At the r2SCAN+rVV10 level, ZrCl4 on a-Al2O3 with 7.2 F per nm² (0.90 intact molecules per nm²) (remark: not checked against measurements; one small patch, and a learned potential made the glass; the surface is metastable, as it has a lower form; a bond of the surface opens) shows an adsorption energy E_ads (negative = exothermic) of -1.65 eV.

According to r2SCAN with semicore states, a Zn atom (bonded to 4 O at 1.91 to 2.03 Å) in amorphous gallium-zinc oxide (2:1 Ga:Zn) (pristine structure from quench run 1) (remark: such values missed their lab check; a learned potential made the glass) has a ⁶⁷Zn quadrupolar coupling constant C_Q of -20.4 MHz.

According to r2SCAN+rVV10//rev-vdW-DF2, cyclo[C(CH2CH3)(SiH)CHCHCHCH]* dissociation to (EtCp)* and SiH* over Si-terminated IrSi(011) (indexed with b < a < c) (remark: not checked against measurements) has a surface reaction energy ΔE, each adsorbate in its own cell of 0.16 eV.

At the HSE06 on r2SCAN geometries level, an O atom (bonded to 2 In and 1 Zn at 1.90 to 2.12 Å) in amorphous multicomponent oxide with In, Ga and Zn cations in a mole ratio of 1:1:4 (pristine structure from quench run 2) (remark: such values missed their lab check; a learned potential made the glass) shows a ¹⁷O QCC (C_Q) of 4.62 MHz.

According to harmonic transition-state theory on RPBE//rev-vdW-DF2, the dissociation of MoO(acac)* into Mo(acac)* and O* on Mo(111) (acac: acetylacetonate) has a log10 of the forward rate constant in s⁻¹ at 200 °C of 7.1, a log10 of the forward rate constant in s⁻¹ at 300 °C of 8.2, a log10 of the forward rate constant in s⁻¹ at 400 °C of 8.9 and a log10 of the reverse rate constant in s⁻¹ at 300 °C, per site at unit coverages of 10.9.

According to RPBE//rev-vdW-DF2, the reaction Rh(hfac)(CO)2* + O* → Rh(CO)2* + CF3C(O)2CHC(CF3)O* on Rh(111) (hfac: hexafluoroacetylacetonate) (remark: the saddle is only one stage's, and another may be higher; DFT didn't follow the whole path) has a reaction barrier referenced to the separately adsorbed reactants of 1.28 eV.

At the r2SCAN on HSE06 geometries level, N on the O site in cassiterite (SnO2) (net charge +3, spin quantum number 1, approx. C1 local symmetry) (remark: such values missed their lab check; this charge is never the stable one; not corrected for spin contamination) shows a DSS of 32731 MHz and a magnitude of the zero-field splitting parameter E (spin-spin contribution only) of 554 MHz.

At the rev-vdW-DF2 with spin-orbit coupling level, a 3-layer stack of H-MoTe2 in AbA BcB CaC stacking (notation starts at the bottom, capitals mark anions, charge added by symmetric dual gating, carriers thermalized at 300 K, structure kept fixed) (remark: not checked against measurements) shows a fraction of free carriers localised on layer 1 from the bottom at a hole concentration of 3×10¹³ cm⁻² of 0.25, a fraction of free carriers localised on layer 2 from the bottom at a hole concentration of 3×10¹³ cm⁻² of 0.24, a fraction of free carriers localised on layer 3 from the bottom at a hole concentration of 3×10¹³ cm⁻² of 0.51, a fraction of free carriers localised on layer 1 from the bottom at a hole concentration of 1×10¹³ cm⁻² of 0.11, a fraction of free carriers localised on layer 2 from the bottom at a hole concentration of 1×10¹³ cm⁻² of 0.26 and a fraction of free carriers localised on layer 3 from the bottom at a hole concentration of 1×10¹³ cm⁻² of 0.63.

At the scalar-relativistic Hartree-Fock level, an isolated system of one neutral oxygen atom and one neutral magnesium atom (spin treatment: unrestricted, state: lowest found) (remark: unlike r2SCAN's) shows a net number of unpaired electrons at 0.125 Å of 2.

According to DFT (r2SCAN), an unsupported Ø 1.52 nm nanowire with [110] axial orientation, made of Au [#225] (30 atoms per unit cell, T = 300 K, transport along the wire axis) (remark: not checked against measurements) has a ballistic conductance of 21.1 G₀, a Sharvin conductance per unit area of 0.907 ×10¹⁵ S/m², a ballistic conductance per unit area relative to bulk of 1.00 and a relative conductivity σ/σ_bulk (constant-τ approximation, same τ for both) of 0.896.

According to RPBE//rev-vdW-DF2, dmap adsorbed on Ni/Si-terminated NiSi(111) precovered with 10.4 O per nm² (1.16 nm² cell, dmap: 1-dimethylamino-2-propoxide) (remark: the same calculation in rev-vdW-DF2 missed its lab check on clean surfaces; the surface itself rearranges; the layer rearranges into a lower form than its reference; the layer has a lower arrangement that the search missed; the search may have missed a lower arrangement of the layer; may include a further rebuilding of the surface) has an E_f (vs. CH4(g), H2O(g), NH3(g), H2(g)) of 4.98 eV and a change in E_ads with respect to the pristine surface (positive = less strongly bound) of 0.05 eV.

According to r2SCAN+rVV10, SiMe2(NMe2)2 adsorbed on TiN(111), with a full layer of NH in the places of the next N (1.08 intact molecules per nm²) (remark: not checked against measurements; an idealized termination) has an adsorption energy E_ads (negative = exothermic) of -0.64 eV.

At the HSE06 + Boltzmann transport with a constant relaxation time level, LaCuGe2 [#63] (r2SCAN-relaxed structure, c < a < b) (remark: the same calculation in r2SCAN missed its lab check on Hall coefficients for a constant mean free path; the mean Hall coefficient's sign depends on the scattering that is assumed; so anisotropic that a polycrystal's value can lie far from the mean) shows a low-field Hall coefficient R0 for H ∥ a at T = 295 K of 4.31 ×10⁻¹⁰ m³/C, a 295 K ordinary Hall coeff. (low field, B along b, − for electrons, + for holes) of 2.11 ×10⁻¹⁰ m³/C, a 295 K low-field ordinary Hall coefficient (B along c, electrons negative, holes positive) of -3.22 ×10⁻¹⁰ m³/C and an ordinary Hall effect (OHE) coefficient averaged over orientations at 295 K (weak field, negative for electrons) of 1.07 ×10⁻¹⁰ m³/C.

According to B2GP-PLYP-D3(BJ)//ωB97X-D3(BJ), the polar dissociation of an isolated MnOBr molecule to MnO⁺ and Br⁻ by electron impact (remark: not checked against measurements) has a thermodynamic threshold (T = 0 K) of 8.49 eV.

At the hybrid DFT (HSE06) level, an interstitial N2 molecule in amorphous InGaZnO4 (cooled at 270 K/ps) (at a site beside a void where it rests at charge 0 as an N2 molecule, with N bonded to In at 2.53 Å, and N bonded to no metal, Fermi level at the conduction band minimum, against N2 gas) (remark: a learned potential made the glass; not checked against measurements; without dispersion; one site in one model) shows a ΔEf (charge 0) of 0.60 eV.

At the a collision-limit estimate on CCSD(T)//PBE0-D3(BJ) level, the gas-phase reaction SnMe3(iBu) → SnMe3 + iBu (remark: not checked against measurements) shows a maximum possible log10 k∞ at 200 °C, k∞ in s⁻¹ of -11.8, a maximum possible log10 k∞ at 300 °C, k∞ in s⁻¹ of -6.3 and a maximum possible log10 k∞ at 400 °C, k∞ in s⁻¹ of -2.4.